DFT results

We ran RPBE//rev-vdW-DF2 on the reaction CH3CH(CH3)OH* → CH3CH(CH2)OH* + H* on Mo(110) precovered with 1.1 PhMe per nm² (1.75 nm² cell) (remark: the clean surface's cell may differ in width) and found that its ΔETS relative to the clean surface (gas-phase reference for both) is 0.12 eV. We ran optB88-vdW on rev-vdW-DF2 geometries on an ordered monolayer of the alcohol C8H18O (R-OH → RO* + ½ H2, R = octyl) on bare RuAl(110) (5.32 molecules per nm², 2 per cell) (remark: not checked against measurements; r2SCAN+rVV10's magnetism here may be an artefact) and found that its SAM formation energy per molecule vs the unfunctionalized surface and gas-phase precursor (negative if exothermic) is -1.95 eV. We ran r²SCAN on r²SCAN+rVV10 geometries on a W atom (bonded to O and 4 Cl, and to O of the surface) of intact adsorbed WOCl4 on Ru(0001), with a quarter layer of O in hcp hollows (2×2) (coverage 0.99 per nm²) (remark: at best metastable, as a reacted form is lower) and found that its Bader charge on W in the ground state is 2.33 e, its final-state Bader charge of W, including the core-hole charge is 1.94 e and its ΔN_Bader of the adsorbate (core-hole state minus ground state, overestimates charge transfer) is 1.08. We ran HSE06 ΔSCF on r²SCAN+rVV10 geometries on a C atom (bonded to 3 C) of intact adsorbed Pt(MeCp)Me3 on β-Si3N4 (0001) surface without adsorbates (coverage 0.67 per nm²) (remark: not checked against measurements; the surface is metastable, as it has a lower form; partly dissociated, with a bond stretched by over 18%; at best metastable, as a reacted form is lower) and found that its core-level C 1s binding-energy shift (relative to C bonded to 3 C and Pt in gaseous Pt(MeCp)Me3) is 0.07 eV.